* Cu3Sn2Ta2O12 (space group Pn-3, #201), (110) facet: r²SCAN+U (remark: may be polar) γ_surf 1.57 J/m2
* Cs2Ca2HfTa2O10 (space group P21/c): r2SCAN enthalpy of formation -3.15 eV atom⁻¹
* Ca2MnSnO6 (space group P21/c, #14): r²SCAN+U ρ_calc 5.12 g/cc, energy relative to competing phases 24 meV atom⁻¹
* LuIn3O6 (space group R32, #155): HSE06 calculated Eg (direct) 3.04 eV, calculated fundamental gap including spin–orbit effects 3.01 eV
* Rb2NaLiSr4I12 (space group C2/m): r²SCAN+rVV10, for its lowest face surface formation energy per unit area 0.08 J/m2, ionization potential of the surface 7.24 eV
* MgHfBr6 (space group P-31c): HSE06 calculated Eg (direct) 4.34 eV
* CaMgPCl (space group P63mc), (21-30) surface: r2SCAN γ_surf 0.70 J/m2
* Y5W4Mo2O26 (space group P-1, #2): r²SCAN+U shear modulus 32 GPa, modulus of elasticity 81 GPa
* SrCa(O2)(OH)2 (space group P21/m, #11): r2SCAN V/N 12.7 Å³ per atom
* monoclinic dysprosium sesquioxide (space group C2/m, #12): HSE06 (remark: 4f levels left out) calculated Eg (direct) 5.76 eV; vs experiment: Dy2O3 (Ia-3): band gap = 5.0 eV
* InTh5Te4 (space group P2/m, #10), (001) facet: r2SCAN Ead (intact CH4, r2SCAN) -0.21 eV
* CuHgBeInTe4 (space group I-4, #82): HSE06 V/N 29.2 Å³ per atom